Calculated properties

Task: estimate the rev-vdW-DF2 result for a single Cl atom adsorbed on the bare Ta-terminated θ-TaN(0001) surface (remark: the same calculation in r2SCAN+rVV10 missed its lab check on barriers).
Answer: hopping diffusion barrier in the easiest direction 0.420 eV

Q: What does RPBE give for a lone Mn adatom on 1.5% biaxially compressed Cu(111) (remark: not checked against measurements)?
A: The hopping diffusion barrier in the easiest direction is 0.024 eV.

Q: What does RPBE give for an individual Au atom on the (211) surface of W (remark: the same calculation in r2SCAN+rVV10 missed its lab check on barriers)?
A: The hopping diffusion barrier in the easiest direction is 0.253 eV and the hopping diffusion barrier in the second easiest direction is 0.253 eV.

Q: What does HSE06//r2SCAN+rVV10 give for a single Ta adatom on monolayer h-BN under 1.5% of biaxial tension (remark: the same calculation in r2SCAN+rVV10 missed its lab check on barriers; functionals disagree on its spin)?
A: The hopping diffusion barrier in the easiest direction is 0.209 eV.

Task: estimate the r2SCAN+rVV10 result for an individual V atom on the (111) surface of Au (remark: this method missed its lab check on barriers).
Answer: hopping diffusion barrier in the easiest direction 0.031 eV and barrier for exchange with a surface atom 0.519 eV

Q: What does HSE06//r2SCAN+rVV10 give for a single titanium adatom on a bare GaAs(110) surface (remark: the same calculation in r2SCAN+rVV10 missed its lab check on barriers; the adatom is metastable, as it's lower once it enters or rearranges the surface; it may sink or react before it hops; it lies within the top layers, so is no ordinary adatom; functionals disagree on its spin)?
A: The hopping diffusion barrier in the easiest direction is 0.617 eV and the hopping diffusion barrier in the second easiest direction is 1.189 eV.

Task: estimate the RPBE result for a single Ru atom adsorbed on a pseudomorphic Ti bilayer on Ta(110) (remark: not checked against measurements; the added element's arrangement is assumed).
Answer: hopping diffusion barrier in the easiest direction 0.361 eV and barrier for exchange with a surface atom 1.146 eV

Task: estimate the r2SCAN+rVV10 result for an individual P atom on the (110) surface of Al (remark: this method missed its lab check on barriers).
Answer: hopping diffusion barrier in the easiest direction 0.672 eV

Q: What does r2SCAN+rVV10 give for one antimony atom adsorbed on a 1T-phase PtS2 monolayer (remark: this method missed its lab check on barriers; a lower route may have been missed; assumes that the spin changes freely along the path; functionals disagree on its spin)?
A: The hopping diffusion barrier in the easiest direction is 0.131 eV.

Task: estimate the RPBE result for an isolated titanium adatom on the (110) surface of molybdenum subjected to 1.5% tensile biaxial strain (remark: not checked against measurements).
Answer: hopping diffusion barrier in the easiest direction 0.327 eV

Q: What does rev-vdW-DF2 give for an individual antimony atom on otherwise adsorbate-free W2N(001) with a tetragonal β-Mo2N-type lattice (remark: the same calculation in r2SCAN+rVV10 missed its lab check on barriers; the surface is metastable, as it has a lower form)?
A: The hopping diffusion barrier in the easiest direction is 1.732 eV.

Task: estimate the rev-vdW-DF2 result for a single S adatom on bare ZrN(100) (remark: the same calculation in r2SCAN+rVV10 missed its lab check on barriers; the program warned about an electronic state).
Answer: hopping diffusion barrier in the easiest direction 0.217 eV